Relaxed structures from a DFT study of B on Ga's site at the Sb core of the 90° Shockley partial in GaSb (F-43m)

They can include metastable forms and reference structures, such as a clean host or a free molecule. Learned potentials proposed many of the starting structures, and made any amorphous part.

The defect in the dipole's cell (BGa287Sb288, charge -2), relaxed in r2SCAN:
576
Lattice="21.2393 -21.3152 0.0118 23.7565 21.3152 -0.032 0 0 17.3492" pbc="T T T"
Sb 22.115 -18.213 0.029
Ga 24.589 -17.316 0.021
Sb 24.483 -14.659 0.013
Sb 16.97 -14.648 0.024
Ga 19.478 -13.754 0.024
Ga 26.946 -13.728 0.001
Sb 11.883 -11.109 0.028
Sb 19.448 -11.088 0.014
Ga 21.957 -10.203 0.006
Sb 21.996 -7.542 0.003
Ga 9.304 -6.624 0.023
Ga 16.986 -6.644 0.003
Sb 9.213 -3.959 0.026
Sb 17.113 -3.981 -0.004
Sb 39.159 -4.041 0.014
Ga 34.27 -3.265 0.03
Ga 4.144 -3.107 0.027
Ga 19.667 -3.106 -0.001
Sb 20.011 -0.457 0
Sb 41.29 -0.462 0.02
Sb 38.335 3.039 0.024
Sb 22.856 3.105 -0.005
Sb 15.517 3.242 -0.002
Ga 33.08 3.886 0.04
Ga 25.386 4.002 -0.007
Ga 40.824 4 0.013
Ga 17.996 4.062 -0.002
Sb 33.098 6.585 0.013
Sb 18.065 6.695 -0.001
Sb 25.504 6.661 -0.005
Ga 28.033 7.529 -0.001
Ga 35.632 7.504 0.008
Ga 20.549 7.575 -0.007
Sb 20.569 10.221 -0.003
Sb 28.067 10.197 -0.001
Ga 15.608 11.058 0.01
Ga 23.059 11.111 -0.008
Ga 30.584 11.088 0.012
Sb 15.572 13.688 0.042
Sb 23.018 13.766 -0.008
Sb 30.556 13.76 0
Ga 18.026 14.63 -0.006
Ga 25.512 14.652 -0.007
Sb 25.405 17.309 -0.009
Ga 20.371 18.198 0.002
Sb 3.781 -0.451 0.111
Ga 1.239 0.444 0.052
Ga 8.603 0.428 0.084
Ga 38.743 0.366 0.088
Ga 14.945 0.683 0.342
Sb 34.832 -0.747 0.426
Ga 12.659 0.667 1.343
Sb 13.232 -3.86 2.006
Sb 11.879 3.159 2.026
Sb 30.624 -11.091 2.135
Ga 33.112 -10.235 2.132
Sb 33.088 -7.604 2.114
Ga 28.207 -6.672 2.149
Ga 13.175 -6.55 2.099
Ga 30.794 -3.16 2.062
Ga 23.44 -3.095 2.14
Ga 15.862 -3.042 2.143
Sb 31.082 -0.508 2.11
Ga 26.281 0.453 2.108
Sb 26.646 3.097 2.147
Ga 29.233 3.919 2.137
Ga 7.03 4.056 2.126
Ga 14.287 4.157 2.133
Ga 9.417 7.598 2.093
Sb 18.379 -18.206 2.202
Ga 20.864 -17.303 2.198
Sb 20.75 -14.646 2.187
Sb 28.19 -14.62 2.153
Ga 15.656 -13.802 2.194
Ga 23.241 -13.759 2.179
Sb 15.655 -11.11 2.179
Sb 23.2 -11.103 2.173
Ga 10.625 -10.17 2.198
Ga 18.179 -10.206 2.185
Ga 25.687 -10.203 2.17
Sb 25.714 -7.552 2.165
Sb 10.636 -7.47 2.186
Sb 18.22 -7.532 2.188
Ga 35.568 -6.759 2.226
Ga 20.75 -6.653 2.174
Sb 35.502 -4.139 2.219
Sb 5.454 -3.972 2.205
Sb 20.899 -3.991 2.171
Sb 28.301 -4.02 2.151
Ga 37.929 -3.09 2.163
Ga 7.963 -3.023 2.239
Sb 37.413 -0.499 2.205
Sb 16.41 -0.424 2.243
Sb 23.73 -0.443 2.155
Ga 18.901 0.45 2.199
Ga 42.521 0.452 2.169
Sb 34.308 2.973 2.241
Sb 4.596 3.099 2.179
Sb 19.149 3.107 2.169
Ga 36.958 3.83 2.197
Ga 21.647 4.005 2.166
Sb 36.891 6.549 2.172
Sb 29.308 6.607 2.152
Sb 21.762 6.662 2.163
Sb 14.351 6.767 2.164
Ga 31.849 7.489 2.196
Ga 16.846 7.573 2.168
Ga 24.265 7.56 2.163
Sb 16.85 10.204 2.177
Sb 24.303 10.22 2.164
Sb 31.871 10.188 2.177
Ga 19.324 11.107 2.164
Ga 26.812 11.108 2.165
Sb 19.277 13.752 2.162
Sb 26.786 13.773 2.166
Ga 21.756 14.643 2.161
Ga 29.295 14.677 2.172
Sb 21.641 17.291 2.157
Ga 24.112 18.19 2.158
Sb 23.787 20.85 2.169
Ga 5.09 0.455 2.263
Sb 7.681 -0.358 2.423
Ga 33.576 0.388 2.419
Sb 12.67 -0.377 3.874
Ga 12.083 -2.974 4.231
Ga 38.879 0.419 4.202
Ga 10.673 4.115 4.224
Sb 10.657 6.744 4.247
Sb 24.481 -14.658 4.349
Ga 26.958 -13.765 4.337
Sb 19.451 -11.097 4.348
Sb 26.908 -11.119 4.333
Ga 14.395 -10.162 4.335
Ga 21.957 -10.212 4.342
Ga 29.388 -10.242 4.311
Sb 21.993 -7.554 4.339
Sb 29.385 -7.612 4.317
Sb 14.414 -7.465 4.307
Ga 31.88 -6.811 4.306
Ga 24.495 -6.655 4.332
Sb 31.88 -4.2 4.26
Sb 24.618 -4.001 4.327
Sb 39.174 -4.03 4.317
Ga 19.639 -3.085 4.337
Ga 27.122 -3.107 4.321
Sb 27.403 -0.458 4.311
Ga 29.909 0.403 4.274
Ga 1.25 0.451 4.35
Sb 30.45 3.033 4.345
Sb 15.435 3.11 4.278
Sb 22.873 3.104 4.328
Sb 8.207 3.23 4.329
Ga 17.924 3.99 4.332
Ga 25.405 4.002 4.318
Ga 40.837 4.003 4.333
Sb 18.035 6.645 4.335
Sb 25.519 6.666 4.323
Ga 20.524 7.543 4.33
Ga 28.051 7.54 4.316
Ga 35.634 7.499 4.34
Ga 13.123 7.63 4.323
Sb 20.554 10.196 4.329
Sb 28.093 10.219 4.325
Sb 13.108 10.256 4.316
Ga 15.61 11.069 4.343
Ga 23.044 11.096 4.333
Ga 30.615 11.135 4.336
Sb 23.004 13.751 4.333
Sb 30.621 13.826 4.333
Ga 18.04 14.642 4.331
Ga 25.497 14.637 4.333
Sb 25.379 17.293 4.332
Ga 20.398 18.196 4.327
Sb 22.124 -18.208 4.366
Ga 24.599 -17.309 4.361
Sb 16.981 -14.651 4.356
Ga 19.486 -13.758 4.354
Sb 11.884 -11.113 4.36
Ga 16.962 -6.606 4.354
Ga 9.389 -6.503 4.363
Sb 17.059 -3.933 4.359
Sb 9.415 -3.791 4.367
Ga 34.314 -3.295 4.429
Ga 4.108 -3.12 4.362
Sb 3.763 -0.459 4.364
Sb 41.399 -0.463 4.363
Sb 19.982 -0.437 4.42
Ga 15.153 0.436 4.393
Ga 22.529 0.453 4.354
Sb 38.347 3.061 4.358
Ga 33.078 3.858 4.421
Sb 33.102 6.566 4.389
Sb 15.587 13.696 4.361
Ga 8.794 0.663 4.697
Sb 33.951 -0.692 4.862
Ga 11.076 0.656 5.698
Sb 31.284 -0.634 6.268
Ga 30.77 -3.212 6.444
Sb 37.771 -0.471 6.424
Sb 11.821 3.147 6.372
Ga 9.428 7.584 6.436
Sb 18.371 -18.206 6.542
Ga 20.861 -17.309 6.539
Sb 20.746 -14.65 6.528
Sb 28.19 -14.611 6.522
Ga 23.239 -13.765 6.522
Ga 15.704 -13.748 6.519
Sb 15.676 -11.075 6.502
Sb 23.194 -11.108 6.514
Sb 30.633 -11.095 6.477
Ga 10.626 -10.173 6.527
Ga 18.196 -10.197 6.513
Ga 25.683 -10.212 6.5
Ga 33.116 -10.225 6.506
Sb 25.706 -7.563 6.501
Sb 33.107 -7.6 6.505
Sb 10.636 -7.474 6.529
Sb 18.231 -7.533 6.506
Ga 35.597 -6.774 6.547
Ga 20.755 -6.657 6.506
Ga 28.2 -6.693 6.488
Ga 13.172 -6.554 6.498
Sb 28.284 -4.051 6.488
Sb 5.427 -4.007 6.519
Sb 20.882 -3.999 6.5
Sb 13.225 -3.861 6.486
Ga 7.922 -3.051 6.514
Ga 23.408 -3.099 6.497
Ga 37.965 -3.137 6.495
Sb 23.742 -0.451 6.508
Ga 26.248 0.471 6.483
Ga 42.599 0.464 6.511
Sb 4.595 3.112 6.521
Sb 19.128 3.094 6.503
Sb 26.626 3.114 6.496
Ga 14.302 4.027 6.459
Ga 21.641 3.989 6.494
Ga 29.188 3.987 6.486
Ga 37.053 3.982 6.524
Ga 7.04 4.068 6.526
Sb 14.322 6.681 6.477
Sb 21.758 6.652 6.497
Sb 29.289 6.653 6.5
Sb 36.952 6.652 6.512
Ga 16.813 7.544 6.498
Ga 24.265 7.544 6.494
Ga 31.83 7.524 6.526
Sb 16.832 10.185 6.511
Sb 24.3 10.205 6.498
Sb 31.864 10.212 6.512
Ga 19.316 11.083 6.495
Ga 26.812 11.08 6.499
Sb 19.281 13.729 6.49
Sb 26.776 13.746 6.498
Ga 21.756 14.643 6.505
Ga 29.279 14.648 6.496
Sb 21.641 17.295 6.503
Ga 24.118 18.199 6.508
Sb 23.878 20.868 6.531
Sb 35.562 -4.149 6.578
Ga 15.823 -3.004 6.556
Sb 7.34 -0.434 6.619
Ga 4.858 0.448 6.574
Ga 18.673 0.452 6.581
Sb 34.534 3.037 6.596
Sb 16.071 -0.342 6.739
Ga 35.312 0.465 6.808
Sb 11.073 -0.41 8.206
Ga 30.102 0.417 8.49
Ga 29.412 -10.2 8.645
Sb 14.448 -7.516 8.645
Ga 27.125 -3.096 8.647
Ga 11.714 -3.004 8.555
Sb 27.516 -0.457 8.592
Ga 38.9 0.419 8.605
Sb 30.478 3.06 8.628
Ga 10.686 4.093 8.559
Sb 10.648 6.721 8.604
Ga 13.125 7.585 8.646
Sb 22.128 -18.208 8.711
Ga 24.599 -17.309 8.701
Sb 24.492 -14.651 8.69
Sb 16.973 -14.642 8.697
Ga 19.482 -13.753 8.697
Ga 26.957 -13.715 8.679
Sb 11.882 -11.099 8.702
Sb 19.444 -11.089 8.69
Sb 26.922 -11.074 8.671
Ga 14.406 -10.196 8.675
Ga 21.953 -10.206 8.683
Sb 29.43 -7.557 8.657
Sb 21.986 -7.546 8.681
Ga 24.493 -6.655 8.671
Ga 31.919 -6.683 8.673
Ga 9.304 -6.623 8.697
Ga 16.986 -6.644 8.679
Sb 39.175 -4.082 8.663
Sb 9.214 -3.957 8.7
Sb 17.116 -3.982 8.675
Sb 24.617 -3.997 8.67
Sb 31.952 -4.04 8.695
Ga 4.147 -3.109 8.707
Ga 19.672 -3.107 8.682
Sb 20.009 -0.458 8.675
Sb 41.396 -0.462 8.67
Ga 22.523 0.456 8.657
Sb 8.27 3.109 8.664
Sb 22.859 3.104 8.67
Sb 38.349 3.055 8.693
Sb 15.516 3.243 8.667
Ga 33.088 3.878 8.713
Ga 25.39 4.004 8.666
Ga 40.844 4.011 8.684
Ga 17.996 4.063 8.668
Sb 33.102 6.582 8.684
Sb 18.064 6.697 8.667
Sb 25.504 6.662 8.671
Ga 28.036 7.52 8.683
Ga 35.628 7.517 8.673
Ga 20.549 7.575 8.665
Sb 13.111 10.217 8.657
Sb 20.568 10.223 8.668
Sb 28.068 10.191 8.678
Ga 15.603 11.061 8.683
Ga 23.06 11.108 8.668
Ga 30.584 11.089 8.683
Sb 15.574 13.693 8.713
Sb 23.02 13.761 8.671
Sb 30.556 13.761 8.673
Ga 18.044 14.596 8.659
Ga 25.515 14.648 8.671
Sb 25.407 17.305 8.671
Ga 20.382 18.185 8.674
Ga 34.457 -3.257 8.798
Sb 3.808 -0.45 8.809
Ga 8.601 0.429 8.761
Ga 1.281 0.452 8.765
Ga 14.946 0.683 9.014
Sb 34.986 -0.678 9.25
Ga 12.659 0.667 10.015
Sb 37.572 -0.638 10.633
Sb 13.231 -3.86 10.681
Sb 11.879 3.158 10.697
Sb 28.192 -14.619 10.83
Sb 23.202 -11.1 10.847
Sb 30.625 -11.092 10.811
Ga 25.69 -10.2 10.843
Ga 33.111 -10.239 10.84
Sb 25.717 -7.549 10.838
Ga 28.211 -6.667 10.824
Ga 13.175 -6.549 10.774
Sb 28.305 -4.014 10.817
Ga 15.862 -3.041 10.818
Sb 31.064 -0.501 10.753
Sb 23.718 -0.443 10.831
Ga 26.264 0.456 10.765
Sb 19.148 3.108 10.841
Sb 26.642 3.097 10.825
Ga 36.926 3.842 10.848
Ga 21.646 4.007 10.839
Ga 7.033 4.057 10.804
Ga 14.289 4.155 10.803
Sb 29.308 6.598 10.845
Sb 36.882 6.558 10.837
Sb 21.761 6.664 10.837
Sb 14.352 6.765 10.833
Ga 9.418 7.596 10.768
Ga 16.848 7.569 10.839
Ga 24.265 7.559 10.839
Sb 16.852 10.199 10.846
Sb 24.303 10.219 10.841
Sb 31.869 10.19 10.848
Ga 19.327 11.101 10.841
Ga 26.812 11.106 10.842
Sb 19.28 13.746 10.843
Sb 26.787 13.77 10.844
Ga 21.757 14.64 10.84
Ga 29.296 14.675 10.848
Sb 21.64 17.291 10.839
Ga 24.112 18.191 10.837
Sb 18.387 -18.198 10.876
Ga 20.875 -17.298 10.876
Sb 20.752 -14.643 10.863
Ga 15.654 -13.802 10.865
Ga 23.244 -13.756 10.854
Sb 15.652 -11.11 10.854
Ga 10.623 -10.166 10.873
Ga 18.176 -10.208 10.861
Sb 33.088 -7.606 10.853
Sb 10.636 -7.467 10.861
Sb 18.217 -7.533 10.866
Ga 35.58 -6.81 10.922
Ga 20.747 -6.655 10.855
Sb 5.457 -3.974 10.883
Sb 20.892 -3.992 10.866
Ga 37.958 -3.251 10.855
Ga 30.8 -3.154 10.911
Ga 23.431 -3.096 10.856
Ga 7.965 -3.024 10.916
Sb 16.411 -0.424 10.916
Ga 18.903 0.452 10.874
Ga 42.509 0.462 10.862
Sb 34.28 2.974 10.939
Sb 4.6 3.099 10.86
Ga 29.234 3.906 10.85
Ga 31.845 7.492 10.865
Sb 23.778 20.852 10.862
Sb 35.509 -4.19 11.008
Ga 5.103 0.456 10.957
Sb 7.691 -0.359 11.107
Ga 33.537 0.386 11.174
Sb 12.671 -0.377 12.548
Ga 12.083 -2.973 12.905
Sb 15.436 3.108 12.949
Ga 10.675 4.108 12.898
Sb 10.657 6.736 12.92
Sb 22.125 -18.208 13.044
Ga 24.6 -17.309 13.038
Sb 16.968 -14.657 13.03
Sb 24.479 -14.658 13.024
Ga 19.479 -13.764 13.029
Ga 26.956 -13.767 13.014
Sb 11.882 -11.114 13.033
Sb 19.45 -11.1 13.023
Sb 26.905 -11.121 13.007
Ga 29.385 -10.255 12.987
Ga 14.393 -10.163 13.011
Ga 21.958 -10.213 13.017
Sb 21.998 -7.553 13.015
Sb 29.374 -7.625 12.992
Sb 14.412 -7.466 12.983
Ga 31.847 -6.785 13.034
Ga 24.502 -6.652 13.009
Ga 16.959 -6.606 13.031
Ga 9.39 -6.504 13.039
Sb 39.182 -4.052 13.048
Sb 24.666 -4 13.024
Sb 17.052 -3.932 13.039
Sb 9.416 -3.793 13.042
Ga 4.109 -3.12 13.038
Ga 19.629 -3.084 13.022
Ga 27.188 -3.108 13.021
Sb 3.751 -0.46 13.047
Sb 27.378 -0.456 12.969
Sb 41.214 -0.464 12.966
Ga 29.904 0.324 12.97
Ga 1.233 0.449 13.042
Ga 38.625 0.43 12.959
Ga 22.528 0.457 13.034
Sb 22.868 3.107 13.004
Sb 38.313 3.086 13.008
Sb 8.21 3.226 13.005
Ga 17.924 3.99 13.005
Ga 25.4 4 12.995
Ga 40.834 3.994 13.002
Sb 18.035 6.644 13.007
Sb 25.518 6.665 13
Ga 20.523 7.543 13.006
Ga 28.049 7.543 12.998
Ga 35.628 7.496 13.015
Ga 13.128 7.607 13
Sb 13.117 10.227 12.999
Sb 20.553 10.198 13.008
Sb 28.092 10.22 13.003
Ga 15.619 11.038 13.023
Ga 23.044 11.096 13.01
Ga 30.615 11.134 13.01
Sb 23.003 13.752 13.012
Sb 30.623 13.825 13.008
Ga 18.04 14.618 13.021
Ga 25.496 14.638 13.009
Sb 25.379 17.295 13.009
Ga 20.386 18.2 13.003
Sb 19.982 -0.435 13.098
Ga 15.155 0.435 13.066
Sb 30.455 2.975 13.056
Ga 33.057 3.883 13.112
Sb 33.089 6.582 13.062
Sb 15.595 13.659 13.054
Sb 31.765 -4.153 13.199
Ga 34.249 -3.314 13.184
Ga 8.802 0.661 13.377
Sb 33.742 -0.735 13.6
Ga 11.082 0.655 14.377
Sb 31.114 -0.973 14.969
Sb 11.824 3.146 15.048
Sb 28.533 -3.97 15.147
B 30.758 -3.284 15.106
Ga 14.307 4.017 15.135
Ga 9.426 7.571 15.11
Sb 18.353 -18.207 15.213
Ga 20.851 -17.311 15.209
Sb 20.742 -14.649 15.202
Sb 28.187 -14.617 15.196
Ga 23.239 -13.757 15.195
Ga 15.701 -13.75 15.199
Sb 15.675 -11.076 15.176
Sb 23.206 -11.094 15.188
Sb 30.627 -11.111 15.152
Ga 33.115 -10.258 15.18
Ga 10.626 -10.177 15.204
Ga 18.196 -10.197 15.188
Ga 25.7 -10.185 15.173
Sb 33.099 -7.64 15.183
Sb 10.636 -7.478 15.204
Sb 18.233 -7.533 15.18
Sb 25.743 -7.524 15.173
Ga 35.585 -6.803 15.224
Ga 20.759 -6.655 15.18
Ga 13.171 -6.555 15.173
Ga 28.247 -6.634 15.16
Sb 5.429 -4.008 15.193
Sb 20.892 -3.998 15.174
Sb 13.22 -3.862 15.161
Ga 7.923 -3.053 15.189
Ga 23.422 -3.1 15.171
Ga 37.926 -3.13 15.2
Ga 15.815 -3.002 15.232
Sb 23.746 -0.45 15.186
Sb 37.588 -0.477 15.192
Ga 4.862 0.447 15.245
Ga 42.441 0.444 15.171
Ga 26.256 0.467 15.164
Sb 4.595 3.109 15.196
Sb 19.124 3.096 15.179
Sb 26.621 3.11 15.173
Ga 21.637 3.991 15.17
Ga 29.183 3.974 15.165
Ga 37.04 3.977 15.216
Ga 7.041 4.064 15.2
Sb 29.289 6.644 15.175
Sb 36.95 6.648 15.184
Sb 14.329 6.666 15.153
Sb 21.756 6.653 15.173
Ga 16.818 7.534 15.176
Ga 24.264 7.544 15.17
Ga 31.825 7.53 15.206
Sb 16.841 10.173 15.193
Sb 24.3 10.204 15.173
Sb 31.862 10.214 15.188
Ga 19.317 11.084 15.177
Ga 26.809 11.086 15.172
Sb 19.277 13.733 15.185
Sb 26.775 13.75 15.172
Ga 29.28 14.647 15.17
Ga 21.749 14.652 15.178
Sb 21.634 17.308 15.181
Ga 24.11 18.204 15.178
Sb 23.771 20.866 15.177
Sb 35.547 -4.187 15.274
Sb 7.342 -0.436 15.293
Ga 18.672 0.455 15.258
Sb 34.511 3.073 15.261
Sb 16.069 -0.341 15.415
Ga 35.077 0.472 15.494
Sb 11.075 -0.411 16.883
Sb 31.772 -4.045 17.087
Ga 11.713 -3.005 17.231
Ga 30.123 0.351 17.176
Ga 10.687 4.091 17.235
Sb 26.906 -11.089 17.346
Ga 29.394 -10.231 17.318
Sb 29.395 -7.596 17.328
Sb 14.447 -7.518 17.319
Ga 31.854 -6.69 17.297
Ga 24.505 -6.649 17.341
Sb 24.677 -3.993 17.315
Ga 27.211 -3.104 17.286
Sb 27.528 -0.458 17.278
Ga 22.527 0.457 17.334
Sb 30.487 3.016 17.279
Sb 8.27 3.107 17.338
Sb 10.648 6.717 17.28
Ga 13.13 7.568 17.319
Sb 13.121 10.194 17.324
Ga 14.406 -10.198 17.35
